With DFT-PBEsol, we obtain for CaZnAg4 (#216) an electronic DOS in a window of about ±0.2 eV centered on the Fermi energy of 0.516 states/eV per atom, a Hill shear modulus of 18.31 GPa, an E_VRH of 51.01 GPa, a c11 of 100.7 GPa, a c12 of 68.74 GPa and a c44 of 20.06 GPa.

Calculations on In2Au3As5 (R3m) with DFT-r2SCAN yield an electronic DOS in a window of about ±0.2 eV centered on the Fermi energy of 0.532 states/eV per atom.

With LDA+SOC, we obtain for LaPd2Sb (#166) an electronic DOS in a window of about ±0.2 eV centered on the Fermi energy of 0.403 states/eV per atom and a ⟨vF⟩ of 6.057 10⁵ m/s.

Calculations on MoS3 (Imma) (+1% biaxial strain in the (001) plane) with GFN1-xTB (tight binding) yield an electronic DOS in a window of about ±0.2 eV centered on the Fermi energy of 0.500 states/eV per atom, an E(ε) − E(0) of 1.649 meV atom⁻¹ and an average in-plane normal stress (+ tensile, − compressive) of 1.574 GPa.

Calculations on Cr3W5 (#229) with rMS-RPBEl yield an electronic DOS in a window of about ±0.2 eV centered on the Fermi energy of 0.488 states/eV per atom.

Calculations on TiNiCuSi2 (#119) with DFT-HSE06 yield an electronic DOS in a window of about ±0.2 eV centered on the Fermi energy of 0.293 states/eV per atom, a Hill shear modulus of 68.94 GPa, an E_VRH of 181.9 GPa, a c11 of 210.0 GPa, a c12 of 140.3 GPa and a c13 of 132.8 GPa.

Calculations on Y3AsTe2 (#164) ((0001) biaxial strain, ε = +0.75%) with DFT (LDA) yield an electronic DOS in a window of about ±0.2 eV centered on the Fermi energy of 0.429 states/eV per atom, an E(ε) − E(0) of 0.956 meV atom⁻¹ and an average in-plane normal stress (+ tensile, − compressive) of 0.729 GPa.

Calculations on HfSn2Se6 (#148) (ε_[11-20] = +1.2%, uniaxial) with rVV10 yield an electronic DOS in a window of about ±0.2 eV centered on the Fermi energy of 0.315 states/eV per atom, an E(ε) − E(0) of 0.827 meV atom⁻¹ and a uniaxial stress σ (positive in tension) of 0.755 GPa.

Calculations on AgLaCuGa2 (I-4m2) (on the lattice of MgLaCuGa2) with LAK yield an electronic DOS in a window of about ±0.2 eV centered on the Fermi energy of 0.664 states/eV per atom.

With optB88-vdW, we obtain for Hf5Ga2C3 (#166) (at a pressure of 12 GPa) an electronic DOS in a window of about ±0.2 eV centered on the Fermi energy of 0.242 states/eV per atom.

With DFT-r2SCAN, we obtain for MoSi2-type Zr2Pd (#139) (under +4.5% shear between [110] and [001]) an electronic DOS in a window of about ±0.2 eV centered on the Fermi energy of 0.645 states/eV per atom, a ⟨vF⟩ of 4.481 10⁵ m/s, an E(ε) − E(0) of 7.639 meV atom⁻¹ and a tangential stress of 2.774 GPa.

Calculations on Rh2PdZn3 (#123) ((100) biaxial strain, ε = -0.5%) with vdW-DF2 yield an electronic DOS in a window of about ±0.2 eV centered on the Fermi energy of 0.465 states/eV per atom, an E(ε) − E(0) of 0.365 meV atom⁻¹ and an average in-plane normal stress (+ tensile, − compressive) of -0.671 GPa.

With r2SCAN+SOC, we obtain for PdZn2 (#225) (fixed PdAl2 cell) an electronic DOS in a window of about ±0.2 eV centered on the Fermi energy of 0.296 states/eV per atom and a ⟨vF⟩ of 11.37 10⁵ m/s.

With PBEsol+U, we obtain for BaLuB2O6 (#148) an electronic DOS in a window of about ±0.2 eV centered on the Fermi energy of 0.777 states/eV per atom.

Calculations on Co5Ni (#123) with DFT-r2SCAN yield an electronic DOS in a window of about ±0.2 eV centered on the Fermi energy of 0.755 states/eV per atom, a spin polarization near the Fermi level of -65.46 %, a Hill shear modulus of 105.7 GPa, an E_VRH of 271.4 GPa, a c11 of 399.9 GPa and a c12 of 62.80 GPa.

With r2SCAN+rVV10, we obtain for HfZr2Pt3Sn3 (#38) (fixed HfZr2Pt3Zn3 cell) an electronic DOS in a window of about ±0.2 eV centered on the Fermi energy of 0.662 states/eV per atom.